Within r2SCAN, cubic BaRhP (space group P2_13) is found to have a spin polarization of the current (negative for minority spin) of 0.00 %, a minimum plasma energy ħω_p over all directions of 2.29 eV, a largest principal plasma frequency of 2.29 eV, a resistivity scaling figure of merit ρ0 × λ of 39.8 10⁻¹⁶ Ω m², a ρ0λ along the optimal transport axis of 39.8 10⁻¹⁶ Ω m² and a ρ × λ (worst-case axis) of 39.8 10⁻¹⁶ Ω m².
monoclinic K5Bi2Sb2 (space group C2/m) was studied in r2SCAN, where its spin polarization of the current (negative for minority spin) equals 0.00 %, its minimum plasma energy ħω_p over all directions equals 0.43 eV, its largest principal plasma frequency equals 1.85 eV, its resistivity scaling figure of merit ρ0 × λ equals 117.2 10⁻¹⁶ Ω m², its ρ0λ along the optimal transport axis equals 47.4 10⁻¹⁶ Ω m² and its ρ × λ (worst-case axis) equals 735.7 10⁻¹⁶ Ω m².
Within r2SCAN+rVV10, HgTi5S8 (space group C2/m) is found to have a spin polarization of the current (negative for minority spin) of 0.00 %, a root-mean-square band velocity at EF of 1.96 10⁵ m/s, a minimum plasma energy ħω_p over all directions of 0.85 eV, a resistivity scaling figure of merit ρ0 × λ of 47.2 10⁻¹⁶ Ω m², a ρ0λ along the optimal transport axis of 30.2 10⁻¹⁶ Ω m² and a ρ × λ (worst-case axis) of 129.1 10⁻¹⁶ Ω m².
Within r2SCAN+rVV10, orthorhombic ZrNb2H6 (space group Immm) is found to have a spin polarization of the current (negative for minority spin) of 0.00 %, a root-mean-square band velocity at EF of 4.56 10⁵ m/s, a minimum plasma energy ħω_p over all directions of 3.83 eV, a resistivity scaling figure of merit ρ0 × λ of 13.8 10⁻¹⁶ Ω m², a ρ0λ along the optimal transport axis of 12.8 10⁻¹⁶ Ω m² and a ρ × λ (worst-case axis) of 16.0 10⁻¹⁶ Ω m².